We ran r2SCAN+rVV10 on rescaled rev-vdW-DF2 geometries on Ge substituting for one Rh atom at a depth of 0.2 Å in Al/Rh-terminated RhAl(110) (remark: the same calculation in rev-vdW-DF2 missed its lab check on pure metals) and found that its Ge_Rh defect formation energy with chemical potentials from solid Ge and solid Rh is 1.56 eV and its segregation energy ΔE_seg referenced to a like site 4.3 Å beneath the surface (negative values favour this site) is -2.42 eV.
We ran PBEsol on tetragonal (P42/nmc) ZrO2 with Ce on 12.5% of the cation sites (clamped to the polar phase's (001) plane at -2% biaxial strain, in its own lowest orientation, one quasi-random Zr28Ce4O64 cell) (remark: not checked against measurements) and found that its shortest pseudocubic lattice parameter is 5.000 Å, its intermediate pseudocubic lattice parameter is 5.184 Å and its maximum pseudocubic lattice parameter is 5.219 Å.
We ran DLPNO-CCSD(T)/CBS//B3LYP-D4 plus ωB97M-V/SMD solvation on the aqueous cleavage of the Si-H bond of SiH(SiH3)2-H (a cluster model of silicon) by F⁻ (4 further explicit waters, etchant at 1 mol/L, associative path) (remark: this method missed its lab check; the change with temperature is unreliable) and found that its log10(k_Eyring/s⁻¹) per bond at 80 °C with 1 mol/L etchant is -6.8.
When a defect pair of In-site W and an In monovacancy in bixbyite indium sesquioxide (Ia-3, cubic) (charge 0, on the In site with 6 O at 2.18 Å and the In site with 6 O at 2.13 to 2.23 Å, atom: W with 6 O at 1.81 to 2.15 Å, part of the defect) is calculated with r2SCAN, the W Bader charge q (ground state) is 2.99 e.
We ran transition-state theory on rev-vdW-DF2//r2SCAN+rVV10 on the reaction O-H* + Ru(dmbd)(CO)3 → O-Ru(CO)3(dmbd·H)* (Ru(dmbd)(CO)3 = tricarbonyl(2,3-dimethylbutadiene)ruthenium) at a full inhibitor layer of bis(dimethylamino)dimethylsilane (bound by SiMe2(NMe2)2 + H* → SiC4H12N* + C2H7N; 2.1 per nm²), less one molecule per cell, on a-SiO2 slab with 4.1 surface OH per nm² (1.45 nm² surface unit cell, gas-phase pressure of 10 Pa) (remark: not checked against measurements; one patch of a glass that a learned potential made; the reference layer relaxed to a lower form; the slab has a lower form; with estimated vibrations) and found that its log10 of the net rate per site in s⁻¹ at 150 °C, for this reaction in the absence of competing ones is -24.0, its log10 of the net rate per site in s⁻¹ at 250 °C, for this reaction in the absence of competing ones is -20.1 and its log10 of the net rate per site in s⁻¹ at 350 °C, for this reaction in the absence of competing ones is -17.5.
We ran a collision-limit estimate on PBE0-D3(BJ) on the gas-phase reaction BH2(OtBu) → BH2 + OtBu (remark: not checked against measurements) and found that its upper-bound log10 k(p→∞) at 200 °C, with k in s⁻¹ is -43.9, its upper-bound log10 k(p→∞) at 300 °C, with k in s⁻¹ is -32.9 and its upper-bound log10 k(p→∞) at 400 °C, with k in s⁻¹ is -25.2.
We ran PBE0-D3(BJ) on r2SCAN+rVV10 geometries on the reaction Si-N + HF → Si-F + H-N of one molecule with one Si-N bond in Si2N2O (amorphous) (one representative 1.75 Å bond, attacked Si coordinated by 2 O and 2 N, leaving N by 3 Si at 131° and 132° to that bond) (remark: the same calculation in r2SCAN+rVV10 missed its lab check on reaction energies; a learned potential made the glass) and found that its energy of reaction from the separated gas molecule and glass, negative when energetically favored is 0.00 eV.
We ran optB88-vdW//rev-vdW-DF2 on N2O* on Ru(0001) (remark: the same calculation in rev-vdW-DF2 missed its lab check on binding energies; some starts fell apart, so it may be short-lived) and found that its adsorption free energy in the harmonic approximation at 200 °C and 10 Pa is -0.04 eV, its adsorption free energy in the harmonic approximation at 300 °C and 10 Pa is 0.21 eV and its adsorption free energy in the harmonic approximation at 400 °C and 10 Pa is 0.47 eV.
When interstitial O2 in a-InGaZnO with In:Ga:Zn = 1:3:2 (void-adjacent site whose q = 0 configuration is triplet O2 with neither O metal-bound) is calculated with HISS (remark: a learned potential made the glass; not checked against measurements, and a related check on crystals missed; one site in one model), the E_CBM - E(−2/0) is 1.34 eV, the E_CBM - E(−1/0) is 0.99 eV and the E_CBM - E(−2/−1) is 1.68 eV.
When the reaction SiHF3* → SiHF2* + F* on Ru/Si-terminated CsCl-type RuSi(110) is calculated with harmonic transition-state theory on rev-vdW-DF2 (remark: this method missed its lab check on barriers; the barrier may be too low, as DFT didn't follow the whole path; it probably has a faster way to split; DFT didn't follow the whole path), the 300 °C reverse rate constant per site at unit coverages, log10(k/s⁻¹) is -0.3 and the common logarithm of the reaction probability per molecule striking the surface from the gas at 300 °C is -10.4.
We ran CCSD(T)//ωB97X-D3(BJ) on the gas-phase dissociative electron attachment e⁻ + BH2(OSiMe3) → BH(OSiMe3)⁻ (rearranged) + H (remark: not checked against measurements) and found that its reaction threshold energy from thermochemistry at 0 K is 3.00 eV.
We ran transition-state theory on rev-vdW-DF2//r2SCAN+rVV10 on the reaction HfCl4 → HfCl3* + Cl* at a full inhibitor layer of butyl(dimethylamino)dimethylsilane (bound by SiMe2(nBu)(NMe2) → SiC8H20N* + ½ H2; 2.0 per nm²) on W (110), bare (1.48 nm² surface unit cell, gas-phase pressure of 10 Pa) (remark: not checked against measurements; from a constrained structure, not a true saddle; the inhibitors move aside, over an unknown barrier; the top may be a constrained point on the way into the layer; with estimated vibrations) and found that its log kb (base 10, backward reaction, s⁻¹) at 250 °C is 4.6 and its log₁₀ of the forward reaction rate per surface site (s⁻¹) at 250 °C, back reaction ignored is 3.2.
When an In atom (bonded to 5 O; 2.75 Å from the defect) at interstitial H (charge +1; as a hydroxyl; nearest metals Zn at 2.5 Å, Zn at 2.5 Å, In at 2.8 Å, In at 2.9 Å and In at 3.1 Å) in In-Zn-O in the amorphous phase (In:Zn at. ratio 1:1) is calculated with LAK on r2SCAN geometries (remark: such values missed their lab check, which had only other elements; a learned potential made the glass), the ¹¹⁵In nuclear quadrupole coupling constant (C_Q) is -110 MHz.
We ran r2SCAN+rVV10 on the reaction RuO4 → RuO3* + O* at a full inhibitor layer of benzenethiol (bound by PhSH → C6H5S* + ½ H2; 2.8 per nm²), less one molecule per cell, on clean TiN(100) (surface cell area 1.78 nm²) (remark: not checked against measurements; from a constrained structure, not a true saddle; the inhibitors move aside, over an unknown barrier) and found that its ETS relative to the separated reactants is -7.49 eV and its increase in TS energy caused by the inhibitor, relative to the uninhibited surface, each at its best site is -0.50 eV.
We ran HSE06 on an added N atom (bonded to 2 Ga at 1.91 Å and 1 In at 2.17 Å; 6.4 Å into the amorphous InGa3Zn2O8 from the interface) at an O vacancy with added N (charge 0; spin moment 1 μB; 6.4 Å into the amorphous InGa3Zn2O8 from the interface) in a stack of non-crystalline HfO2 layer over a non-crystalline InGa3Zn2O8 underlayer (remark: one small model of the interface) and found that its q_N (IAO, ground state) is -0.62 e.
When the reaction Co(tmeda)* → Co(CH3N(CH3)CH2CHN(CH3)CH3)* + H* on Co(0001) (tmeda: tetramethylethylenediamine) is calculated with harmonic transition-state theory on optB88-vdW//rev-vdW-DF2 (remark: the same calculation in rev-vdW-DF2 missed its lab check on barriers; the barrier may be too low, as DFT didn't follow the whole path), the log10 of the forward rate constant in s⁻¹ at 200 °C is -1.1, the log10 of the forward rate constant in s⁻¹ at 300 °C is 1.4, the log10 of the forward rate constant in s⁻¹ at 400 °C is 3.2 and the 300 °C reverse rate constant per site at unit coverages, log10(k/s⁻¹) is 5.5.
We ran PBE0-D3(BJ)/SMD//B3LYP-D4 on Si-O bond breaking by H3PO4(aq) in a cluster model of HSQ (SiH2(OH)-OSiH3) (3 added explicit waters, c(etchant) = 1 mol/L, along the associative path) (remark: this method missed its lab check; the change with temperature is unreliable) and found that its log10(k_Eyring/s⁻¹) per bond at 80 °C with 1 mol/L etchant is 1.6 and its log10(k_Eyring/s⁻¹) per bond at 160 °C with 1 mol/L etchant is 1.8.
We ran PBEsol on a H interstitial in bromellite (beryllia) (defect charge of +1) (remark: its small supercell probably lowers the symmetry; rough, as an atom is too loosely held to be harmonic) and found that its H self-force constant along the softest principal axis is 1.1 eV/Å², its intermediate principal value of the onsite force-constant tensor Φii of the hydrogen atom is 1.1 eV/Å² and its on-site force constant of H along the stiffest direction is 48.4 eV/Å².
When a defect pair of an O self-interstitial and an O self-interstitial in alpha-aluminium oxide (charge +2, spin 1, about C1 symmetry, nucleus: Al with 6 O at 1.83 to 2.00 Å, 1.86 Å from the atom with the most spin) is calculated with r2SCAN on HSE06 geometries (remark: the isotropic part lacks core polarization), the isotropic hyperfine parameter a for ²⁷Al is -8.69 MHz and the ²⁷Al anisotropic hyperfine constant b (A∥ = a + 2b) is 0.57 MHz.
We ran PBE0-D4//rev-vdW-DF2 on the solid-to-gas transition of Mo2Cl10 (molecular crystal, space group Pnma, Z = 4) (remark: the same calculation in rev-vdW-DF2 missed its lab check on differences between like compounds; the crystal's electronic state is unsure) and found that its static-lattice sublimation energy is 119.0 kJ mol⁻¹, its heat of sublimation at 298 K is 114.2 kJ mol⁻¹ and its D4 contribution to ΔE_sub (static) is 146.9 kJ mol⁻¹.
We ran r2SCAN + a Boltzmann size-effect model on PdBi (P63/mmc) ((0001) top surface, current in that plane and perpendicular to [11-20], single crystal with fully diffuse surfaces) (remark: not checked against measurements; its bulk resistivity comes from a calculation that missed its lab check) and found that its resistivity at 295 K for a film thickness of 5 nm is 22.3 micro-ohm cm, its resistivity at 295 K for a film thickness of 10 nm is 16.6 micro-ohm cm and its resistivity at 295 K for a film thickness of 20 nm is 13.4 micro-ohm cm.
We ran LAK on r2SCAN geometries on an O atom (neighbours Ga at 1.90 Å (which has 4 O), Zn at 1.92 Å (4 O), In at 2.12 Å (5 O), In at 2.40 Å (6 O); 2.36 Å from the defect) at interstitial H (charge 0; as H on metal; nearest metals Zn at 1.7 Å, In at 2.5 Å, Ga at 2.6 Å, In at 2.7 Å and In at 2.7 Å) in a-In–Ga–Zn–O with cation ratio In:Ga:Zn = 2:1:1 (remark: a learned potential made the glass; this form is never the stable one in HSE06) and found that its ¹⁷O isotropic hyperfine coupling constant is -48.7 MHz, its oxygen-17 principal hyperfine parameter A of smallest magnitude is -30.3 MHz, its principal ¹⁷O HFCC (middle in magnitude) is -30.5 MHz and its largest-magnitude principal value of the ¹⁷O hyperfine tensor is -85.4 MHz.
When WSi2 (tungsten silicide) (I4/mmm, tetragonal) (C11b phase, strained along the (110) normal, no lateral cell relaxation) is calculated with PBEsol, the Cauchy stress at 1.2% tensile strain is 5.70 GPa, the Cauchy stress at 3% tensile strain is 13.3 GPa, the Cauchy stress at 6% tensile strain is 23.4 GPa and the Cauchy stress at 9% tensile strain is 30.9 GPa.
When the reaction Zn-O + HF → Zn-F + H-O of one molecule with one Zn-O bond in InGaZnO4 (amorphous) (at one 2.05 Å bond picked for a low transition state, with the attacked Zn bonded to 4 O, and the leaving O to 2 Ga and 2 Zn at angles of 99°, 113° and 126° to the bond, in the product) is calculated with r2SCAN+rVV10 (remark: a learned potential made the glass; other bonds change too; the molecule falls apart with no barrier), the attacked-Zn Bader charge is 1.33 e, the Bader charge on the leaving O atom is -1.33 e, the partial charge (Bader) on the molecule's F is -0.78 e and the net Bader charge on the transferring H is 0.66 e.
When one Al atom on a perfect GaSe monolayer without a substrate (adsorption configuration, supercell of 64 atoms excluding the adatom) is calculated with r2SCAN+rVV10, the highest occupied molecular orbital (HOMO) energy with respect to the vacuum on the atom's side of the sheet is -3.92 eV and the bottom empty electronic level, measured from the vacuum level on the side where the atom sits is -3.52 eV.
We ran DD-PBE0 + transition-state theory with r2SCAN prefactors on interstitial hydrogen in amorphous indium zinc oxide (In:Zn = 5:1) (structure 4, 174 atoms per cell) (remark: a learned potential made the glass; the activation energy is too high, to judge by measurements) and found that its Ea of defect diffusion in charge state +1, 100–400 °C is 1.29 eV and its log10 of the frequency factor D0 for diffusion in cm²/s, charge +1, 100–400 °C is -1.8.
We ran r2SCAN ΔSCF on r2SCAN+rVV10 geometries on an O atom (in ClMoO2; bonded to Mo, and to Ti of the surface) of reacted MoO2Cl2 (split into ClMoO2 (on Si and Ti) and Cl (on Ti)) on clean C54 TiSi2(001) surface (areal coverage of 0.64 per square nanometer) (remark: its lab check passed, but had no case like this; the thin slab distorts; the surface is metastable, as it has a lower form; other products may be lower) and found that its O 1s core-level binding energy relative to EF (calibrated against one experimental peak) is 530.05 eV.
We ran B3LYP-D4/C-PCM on the aqueous cleavage of the Al-O bond of AlF2(H2O)-OAl(OH)2(H2O) (a cluster model of Al2O3) by H2O2 (keeping its O-O bond) (3 further explicit waters, etchant at 1 mol/L, a path on which the metal first binds the new group) (remark: this method missed its lab check; the metal has fewer neighbors than in many solids, so may react far more easily than its film; the metal may hold too few waters; ωB97M-V's barriers on metals are below measured ones; forms with a further bridge, which can be much lower, were left out) and found that its increase in Gibbs energy at 25 °C across the pair of points setting the barrier in ωB97M-V is 43.8 kJ mol⁻¹.
When an O atom (bonded to 1 Ga and 2 Zn; 2.95 Å from the defect) at an O vacancy holding two H (charge +2; as one H on metal and a hydroxyl; the missing O was bonded to 2 Ga and 1 Zn; nearest metals Ga at 1.8 Å, Ga at 1.9 Å, Zn at 2.3 Å, Zn at 2.7 Å and Zn at 3.6 Å) in amorphous Ga-Zn oxide (Ga:Zn = 1:2) is calculated with r2SCAN (remark: such values missed their lab check; a learned potential made the glass; the sign means little, as η is near 1), the C_Q(¹⁷O) is 4.69 MHz and the asymmetry parameter η of the electric field gradient tensor is 0.92.
When the reaction Al(CH3)3(g) → Al(CH3)2* + CH3* (dissociative adsorption) at two bonded surface atoms (bare Si and bare Si) on otherwise H-terminated Si(110) (1.25 nm² supercell) is calculated with RPBE//r2SCAN+rVV10 (remark: not checked against measurements), the adsorption energy of the reactant before it reacts (negative values mean binding) is -0.03 eV and the E(product) − E(separated reactants) is -1.62 eV.
We ran r2SCAN + SOC on palladium thallium phosphide (Pd5TlP) (P4/mmm, tetragonal) (r²SCAN geometry) and found that its ballistic conductance per unit area across the (001) plane is 0.283 ×10¹⁵ S/m², its ballistic conductance per unit area across the (100) plane is 0.192 ×10¹⁵ S/m², its ballistic conductance per unit area across the (110) plane is 0.207 ×10¹⁵ S/m², its ballistic conductance per unit area across the (101) plane is 0.220 ×10¹⁵ S/m² and its ballistic conductance per unit area across the (111) plane is 0.218 ×10¹⁵ S/m².
We ran r2SCAN-D4//ωB97X-D3(BJ) on the Cd + O dissociation channel of the isolated CdO molecule (remark: not checked against measurements; the neutral has a lower form) and found that its bond dissociation energy at 0 K is 1.09 eV.